Calculated properties

When gaseous GaEt2Cl (name: chlorodiethylgallium) is calculated with G0W0@ωB97X-D3(BJ)//ωB97X-D3(BJ) (remark: not checked against measurements), the binding energy of occupied level 2 counted down from the HOMO, degenerate levels counted once is 11.0 eV, the binding energy of occupied level 3 counted down from the HOMO, degenerate levels counted once is 11.3 eV, the binding energy of occupied level 4 counted down from the HOMO, degenerate levels counted once is 12.7 eV, the binding energy of occupied level 5 counted down from the HOMO, degenerate levels counted once is 13.1 eV, the binding energy of occupied level 6 counted down from the HOMO, degenerate levels counted once is 13.3 eV and the binding energy of occupied level 7 counted down from the HOMO, degenerate levels counted once is 13.5 eV. We ran G0W0@ωB97X-D3(BJ)//ωB97X-D3(BJ) on gaseous GaMe2(CF3) (name: dimethyl(trifluoromethyl)gallium) (remark: not checked against measurements) and found that its binding energy of occupied level 2 counted down from the HOMO, degenerate levels counted once is 10.7 eV, its binding energy of occupied level 3 counted down from the HOMO, degenerate levels counted once is 14.3 eV, its binding energy of occupied level 4 counted down from the HOMO, degenerate levels counted once is 14.4 eV, its binding energy of occupied level 5 counted down from the HOMO, degenerate levels counted once is 14.6 eV, its binding energy of occupied level 6 counted down from the HOMO, degenerate levels counted once is 15.1 eV and its binding energy of occupied level 7 counted down from the HOMO, degenerate levels counted once is 16.2 eV. We ran G0W0@ωB97X-D3(BJ)//ωB97X-D3(BJ) on gaseous Mg(OH)2 (name: dihydroxomagnesium) (remark: not checked against measurements) and found that its binding energy of occupied level 2 counted down from the HOMO, degenerate levels counted once is 15.9 eV, its binding energy of occupied level 3 counted down from the HOMO, degenerate levels counted once is 16.4 eV and its binding energy of occupied level 4 counted down from the HOMO, degenerate levels counted once is 29.4 eV. We ran G0W0@ωB97X-D3(BJ)//ωB97X-D3(BJ) on gaseous SnH2(thf) (name: dihydrido(tetrahydrofuran)tin) (remark: not checked against measurements) and found that its binding energy of occupied level 2 counted down from the HOMO, degenerate levels counted once is 9.9 eV, its binding energy of occupied level 3 counted down from the HOMO, degenerate levels counted once is 11.3 eV, its binding energy of occupied level 4 counted down from the HOMO, degenerate levels counted once is 12.7 eV, its binding energy of occupied level 5 counted down from the HOMO, degenerate levels counted once is 12.8 eV, its binding energy of occupied level 6 counted down from the HOMO, degenerate levels counted once is 13.3 eV and its binding energy of occupied level 7 counted down from the HOMO, degenerate levels counted once is 14.8 eV. We ran G0W0@ωB97X-D3(BJ)//ωB97X-D3(BJ) on gaseous Sn(NMe2)4 (name: tetrakis(dimethylamido)tin (TDMASn)) (remark: not checked against measurements) and found that its binding energy of occupied level 2 counted down from the HOMO, degenerate levels counted once is 8.5 eV, its binding energy of occupied level 3 counted down from the HOMO, degenerate levels counted once is 9.1 eV, its binding energy of occupied level 4 counted down from the HOMO, degenerate levels counted once is 10.8 eV, its binding energy of occupied level 5 counted down from the HOMO, degenerate levels counted once is 11.5 eV, its binding energy of occupied level 6 counted down from the HOMO, degenerate levels counted once is 12.9 eV and its binding energy of occupied level 7 counted down from the HOMO, degenerate levels counted once is 13.5 eV. We ran G0W0@ωB97X-D3(BJ)//ωB97X-D3(BJ) on gaseous AlMe3(OH2) (name: aquatrimethylaluminium) (remark: not checked against measurements) and found that its binding energy of occupied level 2 counted down from the HOMO, degenerate levels counted once is 11.9 eV, its binding energy of occupied level 3 counted down from the HOMO, degenerate levels counted once is 13.0 eV, its binding energy of occupied level 4 counted down from the HOMO, degenerate levels counted once is 13.4 eV, its binding energy of occupied level 5 counted down from the HOMO, degenerate levels counted once is 15.3 eV, its binding energy of occupied level 6 counted down from the HOMO, degenerate levels counted once is 17.5 eV and its binding energy of occupied level 7 counted down from the HOMO, degenerate levels counted once is 20.8 eV. When gaseous SnCl2Br2 (name: dibromodichlorotin) is calculated with G0W0@ωB97X-D3(BJ)//ωB97X-D3(BJ) (remark: not checked against measurements), the binding energy of occupied level 2 counted down from the HOMO, degenerate levels counted once is 11.7 eV, the binding energy of occupied level 3 counted down from the HOMO, degenerate levels counted once is 12.2 eV, the binding energy of occupied level 4 counted down from the HOMO, degenerate levels counted once is 12.5 eV, the binding energy of occupied level 5 counted down from the HOMO, degenerate levels counted once is 13.8 eV, the binding energy of occupied level 6 counted down from the HOMO, degenerate levels counted once is 13.9 eV and the binding energy of occupied level 7 counted down from the HOMO, degenerate levels counted once is 14.1 eV. When gaseous In(CF3)3 (name: tris(trifluoromethyl)indium) is calculated with G0W0@ωB97X-D3(BJ)//ωB97X-D3(BJ) (remark: not checked against measurements), the binding energy of occupied level 2 counted down from the HOMO, degenerate levels counted once is 14.3 eV, the binding energy of occupied level 3 counted down from the HOMO, degenerate levels counted once is 15.5 eV, the binding energy of occupied level 4 counted down from the HOMO, degenerate levels counted once is 16.0 eV, the binding energy of occupied level 5 counted down from the HOMO, degenerate levels counted once is 17.0 eV, the binding energy of occupied level 6 counted down from the HOMO, degenerate levels counted once is 19.3 eV and the binding energy of occupied level 7 counted down from the HOMO, degenerate levels counted once is 20.0 eV.